Computed values

Pd₅TlAs [P4/mmm]
functional: DFT-r2SCAN
ΔE_f: -0.4 eV per atom

BaAlGe5O2N7 [P1]
functional: DFT-r2SCAN
bulk modulus B: 113 GPa

MgTi₄N₅ [C2/m]
functional: DFT-r2SCAN
ΔE_f: -1.8 eV per atom

Ba₄Ir₂O₉ [P321]
functional: DFT-r2SCAN
cell volume per atom: 17 Å^3/atom

TaVO₄ [I4₁md]
functional: DFT-HSE06
theoretical bandgap: 2.8 eV

C6H8N10 [P21/c]
functional: r²SCAN+D4
elastic shear modulus: 11 GPa
Young's modulus of elasticity: 27 GPa

CaLa₂CoO₆ [P2₁/c]
functional: r²SCAN+rVV10
elastic shear modulus: 60 GPa
Young's modulus of elasticity: 159 GPa

Mn12Ge5 [R32]
functional: DFT-r2SCAN
ΔE_f: -0.1 eV per atom

Au₃PSe₄ [P3̄m1], (0001) surface
functional: DFT-r2SCAN
surface energy σ: 0.0 J m⁻²

SrZnSnSe4 [Ama2]
functional: DFT-HSE06
theoretical bandgap: 2.7 eV
experiment: SrZnSnSe4 (orthorhombic): band gap 2.14 eV

LaGdO₂ [I4₁/amd]
functional: DFT-r2SCAN
maximum on-site magnetic moment: 6.94 Bohr magnetons
μ_0M_s: 0.00 T
magnitude of the spin polarisation P at the Fermi energy: 0.00 %
ferromagnetic stabilization energy relative to the lowest competing magnetic order: -29.9 meV per magnetic atom

NaLiV₂O₆ [C2/c]
functional: DFT-r2SCAN
density: 3.03 g/cm^3
decomposition energy (negative if stable): 6 meV/atom
cohesive energy: 5.42 eV per atom